Computed values

compound; space group; system; functional; result
RhVS3; Pnma; -; r2SCAN+rVV10; formation energy -0.90 eV/atom
SrMnGe; P4/mmm; -; r²SCAN; net magnetic moment 0.00 μB/atom
LaNiCu2; Pmma; -; r2SCAN+rVV10; bulk modulus 85 GPa
ThGaSi; Imma; -; r²SCAN; net magnetic moment 0.00 μB/atom
Ba2LaTaO6; P21/c; -; derived from the RPA on formation and cohesion (on r2SCAN's orbitals); formation energy per O atom by the RPA -5.58 eV
Ta3FeRu4; Pbam; -; r²SCAN; "largest atomic moment 2.21 μB; magnetisation 0.00 T; size of the spin polarisation at Fermi level 0.00 %; lead of parallel spins over the best other order -23 meV per magnetic atom"
CoAu2Te5; P21/m; -; r2SCAN+rVV10; volume 24.7 Å³/atom
Mn3PdC; Pm-3m; -; r²SCAN; "largest atomic moment 3.20 μB; magnetisation 0.00 T; size of the spin polarisation at Fermi level 0.00 %; lead of parallel spins over the best other order -119.8 meV per magnetic atom"
Y2Co2Pd; I4/mmm; double counting: fixed, bands: r2scan, kelvin: 600; r2SCAN+DMFT at 600 K with a fixed double counting; magnetic ions' share of the states at the poorer edge of the gap by DMFT, taken as 0 if there is no gap or a wide band sets it 0.00 %
Mg19P2N10Te (10-10) surface; P63/mmc; -; r²SCAN; ionization energy 4.43 eV
Ba2MoN2; P-1; -; r2SCAN+rVV10; "density 5.60 g/cm³; energy above competing phases 108 meV/atom; cohesive energy 4.81 eV/atom; states at Fermi level 0.07 per eV per atom"
Cu8Cd2Fe4Sc2Sb2O21; P1; -; r2SCAN+U; theoretical least direct gap 1.18 eV